DFT results

amorphous HfSiO4 with a largely disordered Pb3Ru overlayer, with 2 interfacial O atoms per nm² by r2SCAN (remark: a learned potential made the glass; this method failed its lab check) => effective gate work function φm,eff 4.704 eV
amorphous Al2O3 with a largely disordered Tl3Nb overlayer by r2SCAN (remark: a learned potential made the glass; this method failed its lab check) => effective gate work function φm,eff 3.975 eV
amorphous Al2O3 with a crystalline AlCr overlayer, with 7 interfacial O atoms per nm² by r2SCAN (remark: a learned potential made the glass; this method failed its lab check) => effective gate work function φm,eff 3.656 eV
Nb3Mo on amorphous Al2O3 by r2SCAN (remark: a learned potential made the glass; this method failed a lab check: effective work function on HfO₂) => effective gate work function φm,eff 3.833 eV
BePd on amorphous ZrO2 by r2SCAN (remark: a learned potential made the glass; this method failed a lab check: effective work function on HfO₂) => effective gate work function φm,eff 3.968 eV
amorphous HfO2 with a crystalline MoN overlayer, with 4.5 interfacial O atoms per nm² by r2SCAN (remark: a learned potential made the glass; this method failed its lab check) => effective gate work function φm,eff 5.059 eV
amorphous ZrO2 with a Pt3In overlayer by r2SCAN (remark: a learned potential made the glass; this method failed a lab check: effective work function on HfO₂) => effective gate work function φm,eff 4.763 eV
amorphous Al2O3 with a largely disordered Pb3Ti overlayer, with 2 interfacial O atoms per nm² by r2SCAN (remark: a learned potential made the glass; this method failed its lab check) => effective gate work function φm,eff 3.911 eV
Tl3Mg on amorphous HfO2 by r2SCAN (remark: a learned potential made the glass; this method failed a lab check: effective work function on HfO₂) => effective gate work function φm,eff 3.470 eV
Be3Hf on amorphous ZrO2 by r2SCAN (remark: a learned potential made the glass; this method failed a lab check: effective work function on HfO₂) => effective gate work function φm,eff 3.671 eV
NiSb on amorphous SiO2 by r2SCAN (remark: a learned potential made the glass) => effective gate work function φm,eff 4.579 eV, vacuum work function of the separated metal slab 4.509 eV, unrelaxed work of adhesion 0.058 J m-2
amorphous SiO2 with an Au3Ga overlayer by r2SCAN (remark: a learned potential made the glass) => effective gate work function φm,eff 4.447 eV, vacuum work function of the separated metal slab 4.720 eV, unrelaxed work of adhesion 0.176 J m-2